With transition-state theory on r²SCAN+rVV10, we obtain for the reaction Ru(chd)(CO)3 → Ru(CO)3* + chd* (Ru(chd)(CO)3 = tricarbonyl(1,3-cyclohexadiene)ruthenium) on model ruthenium native oxide, disordered RuO2 on Ru(0001), OH density 3.8 per nm² (1.57 nm² cell, gas at 10 Pa) (remark: this method missed its lab check on sticking probabilities; a by-product's leaving isn't counted; a lower, reacted state exists; one patch of a glass that a learned potential made; the product can fall back, so it assumes a further step that takes 1 s; the saddle may be that of another motion; with estimated vibrations) a lg(r_net / s⁻¹) per site, competing pathways excluded, T = 150 °C of -8.5, a lg(r_net / s⁻¹) per site, competing pathways excluded, T = 250 °C of -7.7, a lg(r_net / s⁻¹) per site, competing pathways excluded, T = 350 °C of -8.8 and a lg(r_net / s⁻¹) per site, competing pathways excluded, T = 450 °C of -9.7.

Calculations on the reaction O-H* + Mo(MeCp)(CO)2(NO) → O-Mo(CO)2(NO)* + MeCpH (Mo(MeCp)(CO)2(NO) = dicarbonyl(methylcyclopentadienyl)(nitrosyl)molybdenum) at a full inhibitor layer of acetic acid (bound by AcOH + OH* → C2H3O2* + H2O; 3.4 per nm²) on amorphous SiO2 with 4.1 OH per nm² (1.45 nm² cell, gas at 10 Pa) with transition-state theory on HSE06-D3(BJ)//r²SCAN+rVV10 (remark: not checked against measurements; one patch of a glass that a learned potential made; the slab has a lower form; with estimated vibrations) yield a lg(r_net / s⁻¹) per site, competing pathways excluded, T = 150 °C of -25.2, a lg(r_net / s⁻¹) per site, competing pathways excluded, T = 250 °C of -20.6 and a lg(r_net / s⁻¹) per site, competing pathways excluded, T = 350 °C of -17.4.

With transition-state theory on HSE06-D3(BJ)//r²SCAN+rVV10, we obtain for the reaction Hf(NMe2)4 → HfC8H24N4(H)* (in which the surface's O-H bond parts, with what it took from the surface in brackets; Hf(NMe2)4 = tetrakis(dimethylamido)hafnium) at a full inhibitor layer of 1-hexyne (bound by BuCCH + OH* → C6H9* + H2O; 5.0 per nm²) on a-HfO2 with a surface OH coverage of 6.7 per nm² (1.19 nm² cell, gas at 10 Pa) (remark: not checked against measurements; a higher saddle may lie on the way; a product has no bond to the surface, and might desorb; an unconfirmed saddle; one patch of a glass that a learned potential made; the inhibitors move aside, over an unknown barrier; the product can fall back, so it assumes a further step that takes 1 s; with estimated vibrations) a lg(r_net / s⁻¹) per site, competing pathways excluded, T = 150 °C of -48.7, a lg(r_net / s⁻¹) per site, competing pathways excluded, T = 250 °C of -43.4 and a lg(r_net / s⁻¹) per site, competing pathways excluded, T = 350 °C of -39.8.

Calculations on the reaction HfCl4 → HfCl3* + Cl* at a full inhibitor layer of isopropanol (bound by iPrOH → C3H7O* + ½ H2; 3.4 per nm²) on bare Cu(111) surface (1.48 nm² cell, gas at 10 Pa) with transition-state theory on optB88-vdW//r²SCAN+rVV10 (remark: not checked against measurements; from a constrained structure, not a true saddle; includes a rearrangement of the surface; the inhibitors move aside, over an unknown barrier; the top may be a constrained point on the way into the layer; with estimated vibrations) yield a lg(r_net / s⁻¹) per site, competing pathways excluded, T = 150 °C of 1.5, a lg(r_net / s⁻¹) per site, competing pathways excluded, T = 250 °C of 1.3 and a lg(r_net / s⁻¹) per site, competing pathways excluded, T = 350 °C of 1.2.

With transition-state theory on optB88-vdW//r²SCAN+rVV10, we obtain for the reaction Ru(EtCp)2 → Ru(EtCp)* + EtCp* (Ru(EtCp)2 = bis(ethylcyclopentadienyl)ruthenium) on distorted cubic TaN(100), bare (1.54 nm² cell, gas at 10 Pa) (remark: r2SCAN+rVV10 missed its lab check on sticking probabilities; a higher saddle may lie on the way; a structure isn't fully relaxed; its electronic state is in doubt; the ideal slab's distortion is peculiar to this cell; the saddle may be that of another motion) a lg(r_net / s⁻¹) per site, competing pathways excluded, T = 150 °C of 1.4, a lg(r_net / s⁻¹) per site, competing pathways excluded, T = 250 °C of 0.9, a lg(r_net / s⁻¹) per site, competing pathways excluded, T = 350 °C of 0.6 and a lg(r_net / s⁻¹) per site, competing pathways excluded, T = 450 °C of 0.4.

Calculations on the reaction Ru(tmm)(CO)3 → Ru(tmm)(CO)2* + CO* (Ru(tmm)(CO)3 = tricarbonyl(trimethylenemethane)ruthenium) at a full inhibitor layer of diethyl disulfide (bound by Et2S2 → 2 C2H5S*; 2.8 per nm²) on pristine TiN(100) (1.78 nm² cell, gas at 10 Pa) with transition-state theory on optB88-vdW//r²SCAN+rVV10 (remark: not checked against measurements; its electronic state is in doubt; the product can fall back, so it assumes a further step that takes 1 s; with estimated vibrations) yield a lg(r_net / s⁻¹) per site, competing pathways excluded, T = 150 °C of -23.5, a lg(r_net / s⁻¹) per site, competing pathways excluded, T = 250 °C of -19.8 and a lg(r_net / s⁻¹) per site, competing pathways excluded, T = 350 °C of -18.5.

With transition-state theory on optB88-vdW//r²SCAN+rVV10, we obtain for the reaction [C2H5O]* + Ru(tmm)(CO)3 → [C2H5O]Ru(tmm)(CO)2* + CO (Ru(tmm)(CO)3 = tricarbonyl(trimethylenemethane)ruthenium) at a full inhibitor layer of ethanol (bound by EtOH → C2H5O* + ½ H2; 5.9 per nm²), less one molecule per cell, on bare Mo(110) surface (1.54 nm² cell, gas at 10 Pa) (remark: not checked against measurements; a lower path may exist; from a constrained structure, not a true saddle; the reference layer relaxed to a lower form; the top may be a constrained point on the way into the layer; with estimated vibrations) a lg(r_net / s⁻¹) per site, competing pathways excluded, T = 150 °C of -6.8, a lg(r_net / s⁻¹) per site, competing pathways excluded, T = 250 °C of -6.0 and a lg(r_net / s⁻¹) per site, competing pathways excluded, T = 350 °C of -5.5.

With transition-state theory on optB88-vdW//r²SCAN+rVV10, we obtain for the reaction [C6H6N]* + HfI4 → I* + [C6H6N]HfI3* at a full inhibitor layer of aniline (bound by aniline → C6H6N* + ½ H2; 2.7 per nm²) on bare W(110) surface (1.48 nm² cell, gas at 10 Pa) (remark: not checked against measurements; from a constrained structure, not a true saddle; the product can fall back, so it assumes a further step that takes 1 s; the top may be a constrained point on the way into the layer; with estimated vibrations) a lg(r_net / s⁻¹) per site, competing pathways excluded, T = 150 °C of 0.9, a lg(r_net / s⁻¹) per site, competing pathways excluded, T = 250 °C of -2.0 and a lg(r_net / s⁻¹) per site, competing pathways excluded, T = 350 °C of -3.9.

Calculations on the reaction O-H* + Ru(PhEt)(Et-chd) → O-Ru(Et-chd)(PhEt·H)* (Ru(PhEt)(Et-chd) = (1-ethyl-1,4-cyclohexadiene)(ethylbenzene)ruthenium) on 4H-SiC(0001), with one OH on each top Si atom (0.98 nm² cell, gas at 10 Pa) with transition-state theory on r²SCAN+rVV10 (remark: this method missed its lab check on sticking probabilities; a lower path may exist; crowded by its periodic images; on the hexagonally stacked one of this polytype's two terraces; the product can fall back, so it assumes a further step that takes 1 s; with estimated vibrations) yield a lg(r_net / s⁻¹) per site, competing pathways excluded, T = 150 °C of -24.1, a lg(r_net / s⁻¹) per site, competing pathways excluded, T = 250 °C of -22.4, a lg(r_net / s⁻¹) per site, competing pathways excluded, T = 350 °C of -21.2 and a lg(r_net / s⁻¹) per site, competing pathways excluded, T = 450 °C of -20.4.

With transition-state theory on HSE06-D3(BJ)//r²SCAN+rVV10, we obtain for the reaction O-[C3H9Si]* + MoO2(acac)2 → O-MoO(acac)2(O[C3H9Si])* (MoO2(acac)2 = bis(acetylacetonato)dioxomolybdenum) at a full inhibitor layer of (dimethylamino)trimethylsilane (bound by SiMe3(NMe2) + H* → SiC3H9* + C2H7N; 2.7 per nm²) on a-Al2O3 with a surface OH coverage of 7.2 per nm² (1.11 nm² cell, gas at 10 Pa) (remark: not checked against measurements; one patch of a glass that a learned potential made; the product can fall back, so it assumes a further step that takes 1 s; the slab has a lower form; with estimated vibrations) a lg(r_net / s⁻¹) per site, competing pathways excluded, T = 150 °C of -22.5, a lg(r_net / s⁻¹) per site, competing pathways excluded, T = 250 °C of -21.6 and a lg(r_net / s⁻¹) per site, competing pathways excluded, T = 350 °C of -20.9.

With transition-state theory on r²SCAN+rVV10, we obtain for the reaction [C6H6N]* + Ru(tmm)(CO)3 → [C6H6N]Ru(tmm)(CO)2* + CO (Ru(tmm)(CO)3 = tricarbonyl(trimethylenemethane)ruthenium) at a full inhibitor layer of aniline (bound by aniline → C6H6N* + ½ H2; 3.4 per nm²), less one molecule per cell, on bare WC(0001) with an outermost W layer (0.88 nm² cell, gas at 10 Pa) (remark: not checked against measurements; from a constrained structure, not a true saddle; the layer has a lower form; with estimated vibrations) a lg(r_net / s⁻¹) per site, competing pathways excluded, T = 150 °C of -17.0, a lg(r_net / s⁻¹) per site, competing pathways excluded, T = 250 °C of -11.3 and a lg(r_net / s⁻¹) per site, competing pathways excluded, T = 350 °C of -7.9.

With transition-state theory on rev-vdW-DF2//r²SCAN+rVV10, we obtain for the reaction Ru(tmm)(CO)3 → Ru(tmm)(CO)2* + CO (Ru(tmm)(CO)3 = tricarbonyl(trimethylenemethane)ruthenium) at a full inhibitor layer of 3-hexyne (bound by hexyne + H* → C6H11*; 2.8 per nm²), less one molecule per cell, on wz-CoO(0001) with 5.7 bridging OH nm⁻², as a model of the native oxide on cobalt (1.40 nm² cell, gas at 10 Pa) (remark: not checked against measurements; an unconfirmed saddle; this method nearly closes the oxide's gap; with estimated vibrations) a lg(r_net / s⁻¹) per site, competing pathways excluded, T = 150 °C of -13.6, a lg(r_net / s⁻¹) per site, competing pathways excluded, T = 250 °C of -11.2 and a lg(r_net / s⁻¹) per site, competing pathways excluded, T = 350 °C of -9.4.

With transition-state theory on optB88-vdW//r²SCAN+rVV10, we obtain for the reaction Ru(EtCp)* + H2 → RuH(EtCp)* + H* (with that H on an atom that held the fragment) on Cu2O(100) with 5.6 bridging OH per nm² (a model of copper's native oxide), carrying the product of O-H* + Ru(EtCp)(dmpd) → O-Ru(EtCp)* + Hdmpd (1.43 nm² cell, gas at 10 Pa) (remark: not checked against measurements; the precursor's own reaction is doubtful; the product can fall back, so it assumes a further step that takes 1 s) a lg(r_net / s⁻¹) per site, competing pathways excluded, T = 150 °C of -11.6, a lg(r_net / s⁻¹) per site, competing pathways excluded, T = 250 °C of -11.4, a lg(r_net / s⁻¹) per site, competing pathways excluded, T = 350 °C of -11.2 and a lg(r_net / s⁻¹) per site, competing pathways excluded, T = 450 °C of -11.1.

Calculations on the reaction Ru(tmm)(CO)3 → C7H5O3Ru* + H* (by C-H scission; Ru(tmm)(CO)3 = tricarbonyl(trimethylenemethane)ruthenium) at a full inhibitor layer of trimethoxy(propyl)silane (bound by Si(nPr)(OMe)3 → SiC6H15O3* + ½ H2; 1.4 per nm²) on bare Co(0001) surface (1.47 nm² cell, gas at 10 Pa) with transition-state theory on rev-vdW-DF2//r²SCAN+rVV10 (remark: not checked against measurements; from a constrained structure, not a true saddle; the inhibitors move aside, over an unknown barrier; the rate leaves out the wait in a deeper state, so may be far too fast; the top may be a constrained point on the way into the layer; with estimated vibrations) yield a lg(r_net / s⁻¹) per site, competing pathways excluded, T = 150 °C of -3.4, a lg(r_net / s⁻¹) per site, competing pathways excluded, T = 250 °C of -2.9 and a lg(r_net / s⁻¹) per site, competing pathways excluded, T = 350 °C of -2.5.

With transition-state theory on optB88-vdW//r²SCAN+rVV10, we obtain for the reaction Hf(NEtMe)4 → C12H31HfN4* + H* (by C-H scission; Hf(NEtMe)4 = tetrakis(ethylmethylamido)hafnium) on ruthenium (0001) with 100% of its fcc hollows filled by adsorbed H (1.01 nm² cell, gas at 10 Pa) (remark: r2SCAN+rVV10 missed its lab check on sticking probabilities; another reaction may be faster; assumes that the H is carried off; crowded by its periodic images) a lg(r_net / s⁻¹) per site, competing pathways excluded, T = 150 °C of -1.0, a lg(r_net / s⁻¹) per site, competing pathways excluded, T = 250 °C of -0.8, a lg(r_net / s⁻¹) per site, competing pathways excluded, T = 350 °C of -1.2 and a lg(r_net / s⁻¹) per site, competing pathways excluded, T = 450 °C of -1.4.

Calculations on the reaction Si-H* + SiCl4 → Si-Cl* + SiHCl3 on Si0.5Ge0.5(100)(2×1) at 1 ML H coverage (one H on each dimer atom) (1.22 nm² cell, gas at 10 Pa) with transition-state theory on ωB97M-V//r²SCAN+rVV10 (remark: r2SCAN+rVV10 missed its lab check on sticking probabilities; one random arrangement of the alloy; with estimated vibrations) yield a lg(r_net / s⁻¹) per site, competing pathways excluded, T = 150 °C of -16.3, a lg(r_net / s⁻¹) per site, competing pathways excluded, T = 250 °C of -13.1, a lg(r_net / s⁻¹) per site, competing pathways excluded, T = 350 °C of -10.9 and a lg(r_net / s⁻¹) per site, competing pathways excluded, T = 450 °C of -9.3.

With transition-state theory on r²SCAN+rVV10, we obtain for the reaction [C6H6N]* + MoO2Cl2 → Cl* + [C6H6N]MoO2Cl at a full inhibitor layer of aniline (bound by aniline + OH* → C6H6N* + H2O; 3.3 per nm²), less one molecule per cell, on hydroxylated h-La2O3(0001) with 10.0 OH nm⁻² (1.20 nm² cell, gas at 10 Pa) (remark: not checked against measurements; from a constrained structure, not a true saddle; the products lie above the transition state; the slab has a lower form; the surface has many forms, and lower ones may exist; with estimated vibrations) a lg(r_net / s⁻¹) per site, competing pathways excluded, T = 250 °C of 4.2, a lg(r_net / s⁻¹) per site, competing pathways excluded, T = 400 °C of 4.2 and a lg(r_net / s⁻¹) per site, competing pathways excluded, T = 550 °C of 4.1.

Calculations on the reaction [C6H12BO2]* + Ru(tmm)(CO)3 → [C6H12BO2]Ru(tmm)(CO)2* + CO (Ru(tmm)(CO)3 = tricarbonyl(trimethylenemethane)ruthenium) at a full inhibitor layer of pinacolborane (bound by HBpin + H* → BC6H12O2* + H2; 1.7 per nm²) on a-Si3N4 with an areal density of 4.3 per nm² for NH2 and 4.3 per nm² for NH (1.16 nm² cell, gas at 10 Pa) with transition-state theory on r²SCAN+rVV10 (remark: not checked against measurements; its edge-sharing tetrahedra may be unusually reactive; one patch of a glass that a learned potential made; the slab has a lower form; with estimated vibrations) yield a lg(r_net / s⁻¹) per site, competing pathways excluded, T = 150 °C of -20.1, a lg(r_net / s⁻¹) per site, competing pathways excluded, T = 250 °C of -16.3 and a lg(r_net / s⁻¹) per site, competing pathways excluded, T = 350 °C of -13.7.

Calculations on the reaction Ru(dmbd)(CO)2* + H2 → Ru(dmbd)(CO)2(H2) (which leaves the surface) on hydroxylated monoclinic ZrO2(-111), with 4.5 bridging OH per nm², carrying the product of Ru(dmbd)(CO)3 → Ru(dmbd)(CO)2* + CO (1.33 nm² cell, gas at 10 Pa) with transition-state theory on optB88-vdW//r²SCAN+rVV10 (remark: not checked against measurements) yield a lg(r_net / s⁻¹) per site, competing pathways excluded, T = 150 °C of -2.3, a lg(r_net / s⁻¹) per site, competing pathways excluded, T = 250 °C of -1.0, a lg(r_net / s⁻¹) per site, competing pathways excluded, T = 350 °C of 0.0 and a lg(r_net / s⁻¹) per site, competing pathways excluded, T = 450 °C of 0.7.

With transition-state theory on optB88-vdW//r²SCAN+rVV10, we obtain for the reaction Hf(OtBu)4 → C16H35HfO4* + H* (by C-H scission; Hf(OtBu)4 = tetrakis(tert-butoxo)hafnium) on pristine NiAl(110) (0.92 nm² cell, gas at 10 Pa) (remark: r2SCAN+rVV10 missed its lab check on sticking probabilities; assumes that the H is carried off; crowded by its periodic images) a lg(r_net / s⁻¹) per site, competing pathways excluded, T = 150 °C of 1.3, a lg(r_net / s⁻¹) per site, competing pathways excluded, T = 250 °C of 2.4, a lg(r_net / s⁻¹) per site, competing pathways excluded, T = 350 °C of 0.8 and a lg(r_net / s⁻¹) per site, competing pathways excluded, T = 450 °C of -0.3.

With transition-state theory on rev-vdW-DF2//r²SCAN+rVV10, we obtain for the reaction O-H* + MoCl5 → O-MoCl4* + HCl at a full inhibitor layer of butanethiol (bound by BuSH + OH* → C4H9S* + H2O; 3.1 per nm²), less one molecule per cell, on a-Ta2O5 with a surface OH coverage of 4.7 per nm² (1.27 nm² cell, gas at 10 Pa) (remark: not checked against measurements; from a constrained structure, not a true saddle; one patch of a glass that a learned potential made; the products lie above the transition state; the slab has a lower form; with estimated vibrations) a lg(r_net / s⁻¹) per site, competing pathways excluded, T = 250 °C of 2.5, a lg(r_net / s⁻¹) per site, competing pathways excluded, T = 400 °C of 2.0 and a lg(r_net / s⁻¹) per site, competing pathways excluded, T = 550 °C of 1.6.

With transition-state theory on optB88-vdW//r²SCAN+rVV10, we obtain for the reaction C2H3O2* → C2H2O + HO* at a full inhibitor layer of acetic acid (bound by AcOH → C2H3O2* + ½ H2; 7.2 per nm²) on bare Pt(111) (1.67 nm² cell) (remark: r2SCAN+rVV10 missed its lab check on layers' densities and losses; a higher saddle may lie on the way; faster ways of decomposing weren't searched; other bonds change too; the product can fall back, so it assumes a further step that takes 1 s; the products may lie far above their lowest places; the saddle may be that of another motion; with estimated vibrations) a lg(r_net / s⁻¹) per site, competing pathways excluded, T = 150 °C of -25.0, a lg(r_net / s⁻¹) per site, competing pathways excluded, T = 250 °C of -17.7, a lg(r_net / s⁻¹) per site, competing pathways excluded, T = 350 °C of -13.6 and a lg(r_net / s⁻¹) per site, competing pathways excluded, T = 450 °C of -11.7.

With transition-state theory on optB88-vdW//r²SCAN+rVV10, we obtain for the reaction O-[C3H9Si]* + MoCl5 → O-MoCl4* + [C3H9Si]Cl at a full inhibitor layer of (dimethylamino)trimethylsilane (bound by SiMe3(NMe2) + H* → SiC3H9* + C2H7N; 3.4 per nm²), less one molecule per cell, on Si(100)-(2×1):OH,H (one pair per dimer, OH confined to one side of the dimer row) (1.18 nm² cell, gas at 10 Pa) (remark: not checked against measurements; an electron may have moved between the precursor and the surface; an unconfirmed saddle; its electronic state is in doubt; with estimated vibrations) a lg(r_net / s⁻¹) per site, competing pathways excluded, T = 250 °C of -9.3, a lg(r_net / s⁻¹) per site, competing pathways excluded, T = 400 °C of -7.5 and a lg(r_net / s⁻¹) per site, competing pathways excluded, T = 550 °C of -6.3.

Calculations on the reaction [C4H9S]* + MoO2Cl2 → Cl* + [C4H9S]MoO2Cl at a full inhibitor layer of butanethiol (bound by BuSH → C4H9S* + ½ H2; 7.0 per nm²), less one molecule per cell, on bare Rh(111) (0.99 nm² cell, gas at 10 Pa) with transition-state theory on r²SCAN+rVV10 (remark: not checked against measurements; from a constrained structure, not a true saddle; r2SCAN+rVV10's magnetism here may be an artefact; the reference layer relaxed to a lower form; the separated products may be too high; the top may be a constrained point on the way into the layer; with estimated vibrations) yield a lg(r_net / s⁻¹) per site, competing pathways excluded, T = 250 °C of -10.0, a lg(r_net / s⁻¹) per site, competing pathways excluded, T = 400 °C of -7.7 and a lg(r_net / s⁻¹) per site, competing pathways excluded, T = 550 °C of -6.3.